Simulation summary

With r2SCAN, we obtain for anatase O2Ti a total-energy difference E − E_Pnma of -67.08 meV atom⁻¹. Calculations on NiO (space group No. 166) ([11-20]–[1-100] shear strain: +1.8%) with PBE yield a mean NN distance of 2.085 Å, a shortest bond length from Ni to its first coordination sphere of 2.085 Å and a maximum first-shell bond length around nickel of 2.107 Å. With GFN1-xTB (tight binding), we obtain for Si5Sn (space group No. 156) (biaxially strained by +1% in the (0001) plane, cell otherwise fixed) (remark: without LO-TO splitting) a highest optical phonon frequency at Γ of 457 1/cm. Calculations on Hf5NbN6 (space group C2/m) (+2% uniaxial strain along [100], other dimensions held) with PBEsol yield a theoretical E_gap of 0.00 eV. Calculations on AlBi2O6Sc (space group No. 187) with LDA yield a directional harmonic mean hole mass ⟨1/mh*⟩⁻¹ of 1.414 m0. Calculations on As3Ga4P (space group No. 38) with r2SCAN yield a unit-cell parameter a of 3.970 Å, a length of lattice vector b of 7.938 Å, a c lattice constant of 11.22 Å, a calculated density of 5.023 g/cm^3, a mean NN distance of 2.409 Å and a shortest bond length from P to its first coordination sphere of 2.384 Å. Calculations on Ga5AlN6 (space group R3) with PBEsol yield a directional harmonic mean hole mass ⟨1/mh*⟩⁻¹ of 0.470 m0, an arithmetic mean of the Voigt and Reuss shear moduli of 108.7 GPa, a polycrystalline Young's modulus (Hill) of 274.1 GPa, a C11 of 349.3 GPa and a C12 of 129.6 GPa. With MACE-MPA-0 (machine-learned potential), we obtain for Li2MnCoAs2 (space group P-4m2) (+0.8% uniaxial strain along [100]) an energy difference ΔE with respect to the unstrained lattice of 0.272 meV atom⁻¹ and a σ (uniaxial, tension positive) of 0.730 GPa. With MACE-MPA-0 (machine-learned potential), we obtain for GeHgNd2O6 (space group No. 123) an average volume per atom of 13.7 Å3/atom. Calculations on Ge5N8Si (space group No. 6) (biaxially strained by +2.4% in the (001) plane, cell otherwise fixed) with PBEsol yield a mean NN distance of 1.841 Å, a shortest bond length from Si to its first coordination sphere of 1.760 Å and a maximum first-shell bond length around silicon of 1.824 Å. Calculations on HgS4Zn3 (space group No. 156) (+1.5% (0001) biaxial strain) with PBE yield an average volume per atom of 22.2 Å3/atom. Calculations on As2HfOs2Ti (space group No. 38) with LDA yield an average volume per atom of 15.3 Å3/atom. With rev-vdW-DF2, we obtain for WMoSe2Te2 (space group P3m1) (+1.5% uniaxial strain along [11-20]) an average volume per atom of 23.1 Å3/atom. Calculations on BiLiO3 (space group No. 15) (using the LiNbO3 cell parameters) with PBE yield a mean NN distance of 2.008 Å and a mean bond length between the Bi site and its 6 nearest neighbours of 2.108 Å. With PBEsol, we obtain for a freestanding sheet of GeSe a lowest ω_opt(Γ) (< 0 if imaginary) of 71.79 1/cm. Calculations on Al2AsP (space group No. 156) (uniaxially strained by +3% along [0001]) with r²SCAN+D3(BJ) yield a directional harmonic mean hole mass ⟨1/mh*⟩⁻¹ of 0.382 m0.